Simulation summary

Crystal; Space group; Functional; Remark; Result
Ta2V2WFe intermetallic; P4mm; DFT-r2SCAN; doubtful; "density ρ 12.99 g/cm³; average nearest-neighbour interatomic distance 2.647 Å; unit-cell parameter a 3.100 Å; lattice parameter c 9.356 Å; average Fe-site bond length (14 nearest neighbors) 2.835 Å"
IrIn2 intermetallic; I4/mcm; DFT-PBEsol; -; "density ρ 11.89 g/cm³; average nearest-neighbour interatomic distance 2.775 Å; unit-cell parameter a 6.425 Å; lattice parameter c 5.708 Å; average Ir-site bond length (10 nearest neighbors) 2.791 Å"